Calculations on the reaction MoOCl4 → MoOCl3* + Cl* at a full inhibitor layer of butylphosphonic acid (bound by BuPO3H2 → PC4H10O3* + ½ H2; 5.6 per nm²) on bare TiN(100) (1.78 nm² cell, gas at 10 Pa) with transition-state theory on r2SCAN+rVV10 (remark: not checked against measurements; a surface atom is drawn up, over an unknown barrier; each molecule is taken to wait as the bound ion; from a constrained structure, not a true saddle; its electronic state is in doubt; the adsorbed precursor is ionized, so this holds only at about one per cell; with estimated vibrations) yield an Ea(from adsorbed state, 400 °C) in the Arrhenius rate law of 6.03 eV, a log10 of the frequency factor for reaction of the adsorbed molecule in s⁻¹ at 400 °C of 10.9 and a base-10 logarithm of the unimolecular rate constant from the adsorbed state in s⁻¹ at 400 °C of -34.2.